Crystal & Space group & System & Theory & Remark & Result \\
\hline
RhAl & Pm$\bar{3}$m & Ni substituting for Al (Ni$_{\mathrm{Al}}$) & RPBE & not checked against measurements; it's magnetic in only some functionals & formation energy relative to the most stable Ni site in the extreme Rh-rich limit, where a native defect has zero formation energy 0.00 eV; formation energy relative to the most stable Ni site in the extreme Al-rich limit, where a native defect has zero formation energy 1.88 eV; formation energy relative to the most stable Ni site, at the midpoint of the chemical potential range 0.37 eV \\
hydrogenated amorphous carbon (a-C:H) with 36% H (modelled as C96H54) & - & one Ar atom, at one cell's bottleneck, centred 1.46 Å from the nearest atom of the undisturbed glass, closest contact Ar to H 1.93 Å & rev-vdW-DF2 on r²SCAN+rVV10 geometries & not checked against measurements; the glass is a bond-switching model & permeation energy barrier ΔE$_{perm}$ (top of the easiest pathway through the glass, with the free gas as zero) 3.08 eV; activation energy for diffusion, from the most stable site to the top of the easiest path through the glass 3.35 eV \\
amorphous phase of In-Ga-Zn-O with 3:1:1 cation stoichiometry & - & O atom (bonded to 2 In and 1 Zn at 1.92 to 2.17 Å), melt-quench model no. 1, without defects & r²SCAN with semicore states & such values missed their lab check; a learned potential made the glass; the sign means little, as η is near 1 & ¹⁷O QCC (C_Q) -2.63 MHz \\
amorphous In-Ga-Zn oxide (In:Ga:Zn = 2:2:1) & - & O atom (bonded to 1 In, 1 Ga and 2 Zn at 1.91 to 2.34 Å), defect-free, quenched sample 5 & r²SCAN with semicore states & such values missed their lab check; a learned potential made the glass & ¹⁷O QCC (C_Q) -1.86 MHz \\